First-principles data

## Se on the site of a dangling-bond As bonded to one As, one Ga and one In, near the Al₂O₃/As-terminated In₀.₅Ga₀.₅As(001) interface, 0.9 Å beneath the top (001) surface of In₀.₅Ga₀.₅As, As-terminated, in contact with Al₂O₃, interface 1
DFT-HSE06 results
remark: one site in one model; a metastable level; includes a wider rearrangement of the stack; this method missed its lab check
Fermi level position above the In₀.₅Ga₀.₅As VBM where the stable charge state changes between -1 and -2: 0.04 eV

## an As vacancy with added H near the interface of pseudomorphic In0.5Ga0.5As on InP(001), 0.8 Å into the In0.5Ga0.5As from interface 1
TASK results
remark: one site in one model; one charge is only metastable; the same calculation in HSE06 missed its lab check
Fermi level position above the In₀.₅Ga₀.₅As VBM where the stable charge state changes between +1 and 0: -0.30 eV
Fermi level position above the In₀.₅Ga₀.₅As VBM where the stable charge state changes between -1 and -2: 1.08 eV